Calculated properties

Crystal	Space group	Functional	Remark	Enthalpy of mixing ΔH_mix from the Fd-3m end members Lu2HgS4 and Lu2MgS4 [meV atom⁻¹]
Lu4MgHgS8	F-43m	PBE	doubtful: it includes the strain energy of another functional's geometry	1.004